{"compound": "Mg8Ga4TiO16", "space_group": "P-1", "method": "DFT-r2SCAN", "mass density [g/cm^3]": 4.41, "ΔE vs. competing phases [meV atom⁻¹]": 100, "cohesive energy [eV per atom]": 5.23}